Computed values

H2* dissociation to 2 H* on Ir(111) pre-covered with 16.5 Si atoms/nm², 1.03 nm² surface supercell | harmonic transition-state theory on RPBE//rev-vdW-DF2 (remark: the surface itself rearranges; the layer has a lower arrangement that the search missed; the layer is metastable) | log10 k_f(200 °C) in s⁻¹ 2.0 | log10 k_f(300 °C) in s⁻¹ 3.4 | log10 k_f(400 °C) in s⁻¹ 4.3
[MoO2F4]²⁻ in aqueous solution, singlet state, octahedral geometry | ωB97M-V/SMD//B3LYP-D4 with 12 explicit outer waters | total outer-water charge (IAO) -0.37 e
Ba-doped polar orthorhombic ZrO2 (Pca2₁) with Ba on 3.12% of cation sites and charge-compensating vacancies on 1.56% of O sites, (001) thin film under -3% biaxial strain, one quasirandom Zr31BaO63 supercell | HSE06 on r2SCAN+rVV10 geometries (remark: not checked against measurements) | calculated band gap (counting any defect levels) 5.3 eV
silicon–hydrogen bond hydrolysis in SiHF2-H by liquid water, +3 explicit H2O, pure H2O, associative | ωB97M-V/SMD//B3LYP-D4 (remark: this method missed its lab check) | electronic part (gas phase) of the Gibbs activation barrier at 25 °C 83.1 kJ/mol | continuum solvation contribution to the Gibbs energy of activation at 25 °C -54.4 kJ/mol | zero-point correction to the Gibbs free energy barrier at 25 °C -3.1 kJ/mol | ΔH_therm contribution to ΔG‡(25 °C) -1.3 kJ/mol | entropic contribution (−TΔS‡) to the Gibbs free energy of activation at 25 °C 41.9 kJ/mol
atomic Cl adsorbed on Al-terminated γ-TiAl(110) | RPBE//rev-vdW-DF2 (remark: the same calculation in rev-vdW-DF2 missed its lab check) | adsorbate binding energy (negative = attractive) -3.24 eV | energy of formation from HCl(g) and H2(g) -1.04 eV
the gas-phase reaction SiMe3(CH2tBu) → SiMe3 + CH2tBu | ωB97M-V//PBE0-D3(BJ) | bond dissociation enthalpy (BDE) at 298 K 377.2 kJ/mol | Gibbs free energy change of the reaction at 298 K and 1 bar 318 kJ/mol | Gibbs free energy change of the reaction at 500 K and 1 bar 276 kJ/mol | Gibbs free energy change of the reaction at 700 K and 1 bar 235 kJ/mol
Ba-doped SrTiO3 perovskite (4 Ba replacing Sr per 8 f.u.), one quasi-random cell, (001) film clamped to the lattice of SrRuO3, space group P42mc, pseudocubic axes a ≤ b | LDA (remark: the same calculation in r2SCAN+rVV10 missed its lab check; for one orientation of the dopants; the cell is polar, so this may be a frozen ferroelectric's response; r2SCAN+rVV10 missed a lab check of how strain shifts anatase's soft mode; omits the quantum motion that keeps real SrTiO3 non-polar) | a-axis soft-mode frequency 98 cm-1 | frequency of the soft mode polarized along b 98 cm-1 | soft-mode frequency along the c axis 106 cm-1 | fractional soft-mode contribution to ε_ion along a 0.44 | b-axis soft-mode contribution normalized to the b-axis ionic dielectric constant 0.44 | soft-mode dielectric strength normalised to the sum over all polar phonons (E ∥ c) 0.12
gas-phase dissociative electron attachment e⁻ + SiMeI → SiMe⁻ + I | ωB97M-V//ωB97X-D3(BJ) (remark: not checked against measurements) | thermochemical threshold at 0 K 2.36 eV
the gas-phase dissociative electron attachment e⁻ + TiOI → TiI⁻ + O | r2SCAN-D4//ωB97X-D3(BJ) (remark: not checked against measurements) | thermochemical threshold at 0 K 6.11 eV
gas-phase dissociative ionization e⁻ + phenol → Ph⁺ + OH + 2 e⁻ | CCSD(T)//ωB97X-D3(BJ) | thermochemical threshold at 0 K 12.96 eV
gaseous Ir(CH3O)F5 | ωB97X-D3(BJ) | dipole moment μ 4.83 D
single Mo adatom on Mg-substituted Cu(100) (Mg in 1/4 of the top layer) | PBEsol (remark: the same calculation in r2SCAN+rVV10 missed its lab check on metal adatoms; the adatom is metastable, as it's lower once it enters or rearranges the surface; the added element's arrangement is assumed) | atomic adsorption energy with respect to the isolated atom (negative means binding) -2.980 eV